Computed values

- PbSnCd$_{2}$Sb$_{4}$ [No. 82]: DFT (r2SCAN) formation energy from the elements -0.05 eV atom⁻¹
- In$_{2}$CaO$_{4}$ [No. 63]: MACE-MPA-0 (machine-learned potential) formation energy from the elements -2.13 eV atom⁻¹
- AgCoBa$_{2}$C [No. 123]: DFT (r2SCAN) formation energy from the elements 0.06 eV atom⁻¹
- W$_{3}$Ge$_{4}$Si$_{2}$ [No. 21]: SCAN (remark: doubtful: it includes the strain energy of another functional's geometry) formation energy from the elements 0.07 eV atom⁻¹
- Ir$_{3}$Ca$_{2}$Si [No. 166]: DFT (r2SCAN) formation energy from the elements -0.69 eV atom⁻¹
- AgScS$_{2}$ [No. 164]: r2SCAN+rVV10 (remark: doubtful: it includes the strain energy of another functional's geometry) formation energy from the elements -1.49 eV atom⁻¹
- CGe$_{4}$Si [No. 156]: optB88-vdW (remark: doubtful: it includes the strain energy of another functional's geometry) formation energy from the elements 0.44 eV atom⁻¹
- BaAu2SnTe4 [I222]: DFT-PBEsol formation energy from the elements -0.50 eV atom⁻¹
- SnAl$_{2}$Co$_{2}$Si [No. 74]: DFT (LDA) (remark: doubtful: it includes the strain energy of another functional's geometry) formation energy from the elements -0.33 eV atom⁻¹
- TiMoS2Te2 [P-6m2]: rVV10 formation energy from the elements -0.73 eV atom⁻¹
- TaFeF$_{6}$ [No. 225]: mBEEF (remark: doubtful: it includes the strain energy of another functional's geometry) formation energy from the elements -2.83 eV atom⁻¹
- Cs3AgF4 [Immm]: PET-MAD-S 1.6 (machine-learned potential) formation energy from the elements -2.42 eV atom⁻¹
- RhTa$_{5}$ [No. 123]: hybrid DFT (HSE06) formation energy from the elements -0.25 eV atom⁻¹
- WTi$_{2}$Si$_{6}$ [No. 21]: SevenNet-0 (machine-learned potential) formation energy from the elements -0.55 eV atom⁻¹
- RuPtCoNi5 [P4/mmm, #123]: SevenNet-0 (machine-learned potential) formation energy from the elements 0.02 eV atom⁻¹
- Zn$_{3}$SnSeTe$_{3}$ [No. 160]: PET-OMAD-S (machine-learned potential) formation energy from the elements -0.22 eV atom⁻¹